Computed values

LAK on r²SCAN geometries run on low-density non-crystalline InGaZnO4 (mass density 4.75 g/cm³), H atom (of a hydroxyl; nearest O at 0.965 and 2.66 Å; its O has Zn at 2.11 Å (which has 3 O), In at 2.16 Å (5 O), Ga at 2.28 Å (5 O)) at interstitial H (charge -1; as a hydroxyl; nearest metals Zn at 2.6 Å, In at 2.7 Å, Ga at 2.7 Å, Zn at 2.8 Å and Ga at 2.9 Å) (remark: such values missed their lab check, which had only other elements; a learned potential made the glass; metals trap two of the electrons, and in HSE06 such forms are almost never as stable as charge +1; includes a lasting rearrangement of the glass) finished: quadrupole coupling C_Q of ²H = 0.304 MHz, field-gradient asymmetry η = 0.04
LAK on r²SCAN geometries run on a-InGaZnO (In:Ga:Zn = 1:2:1), H atom (of a hydroxyl; nearest O at 0.981 and 1.98 Å; its O has Ga at 2.03 Å (which has 5 O), Ga at 2.05 Å (5 O), Zn at 2.22 Å (5 O)) at interstitial H (charge +1; as a hydroxyl; nearest metals Ga at 2.4 Å, Ga at 2.4 Å, Zn at 2.4 Å, Ga at 2.7 Å and Zn at 2.9 Å) (remark: such values missed their lab check, which had only other elements; a learned potential made the glass) finished: quadrupole coupling C_Q of ²H = 0.243 MHz, field-gradient asymmetry η = 0.04